Formula; Space group; Case; Functional; Result; expt.
orthorhombic CeLa₂O₁₀Ti₂Y; Pmn2₁; -; r2SCAN meta-GGA; "mass density 5.33 g/cc; E_hull (compound itself excluded from the hull) 8 meV/atom; energy of cohesion 7.04 eV/atom"; -
orthorhombic BrGeP; Pnnm; -; r2SCAN meta-GGA; "mass density 3.72 g/cc; energy of cohesion 3.15 eV/atom"; -
monoclinic Cd₇Te₁₀Tl₂; C2; -; r²SCAN+rVV10; "mass density 6.13 g/cc; E_hull (compound itself excluded from the hull) 37 meV/atom; energy of cohesion 2.46 eV/atom"; -
NaBa4Lu3H6O6; R-3; -; r2SCAN meta-GGA; "mass density 5.77 g/cc; E_hull (compound itself excluded from the hull) 56 meV/atom; energy of cohesion 4.76 eV/atom"; -
orthorhombic AlAu₂Hf₃Os; Cmcm; -; r2SCAN meta-GGA; "mass density 15.04 g/cc; E_hull (compound itself excluded from the hull) 203 meV/atom; energy of cohesion 5.83 eV/atom; DOS(EF) 0.78 per eV per atom"; -
tetragonal Ca₂NaO₄Y; I4₁/amd; -; r2SCAN meta-GGA; "mass density 3.88 g/cc; E_hull (compound itself excluded from the hull) 9 meV/atom; energy of cohesion 5.72 eV/atom"; -
ScPtGa; Pnma; -; r2SCAN meta-GGA; "mass density 9.94 g/cc; E_hull (compound itself excluded from the hull) -67 meV/atom; energy of cohesion 5.33 eV/atom; DOS(EF) 0.43 per eV per atom"; -
rhombohedral GeO₃Ru; R3̄; spin-restricted; r²SCAN+U+rVV10; mass density 7.22 g/cc; -
InS₂Tl-II; -; -; r²SCAN+rVV10; "mass density 6.69 g/cc; E_hull (compound itself excluded from the hull) -27 meV/atom; energy of cohesion 3.50 eV/atom"; -
orthorhombic Cs₂MoO₄; -; -; r²SCAN+rVV10; "mass density 4.53 g/cc; E_hull (compound itself excluded from the hull) -152 meV/atom; energy of cohesion 5.03 eV/atom"; density = 4.38 g/cm³ (orthorhombic, 298 K)
AlVO4; Cmcm; -; r2SCAN meta-GGA; "mass density 3.65 g/cc; E_hull (compound itself excluded from the hull) 21 meV/atom; energy of cohesion 6.11 eV/atom"; -
tetragonal MnMo₂Si₂; P4/mbm; -; r2SCAN meta-GGA; "mass density 7.17 g/cc; E_hull (compound itself excluded from the hull) 30 meV/atom; energy of cohesion 5.14 eV/atom; DOS(EF) 0.24 per eV per atom"; -